formula & space group & system & functional & remark & net magnetic moment μ [μB per atom] \\
\hline
Tl2MnSnCl6 (thallium manganese tin chloride) & R-3 & (11-20) surface plane, 11.1 Å film & r²SCAN+rVV10 & not the ground state & 0.50 \\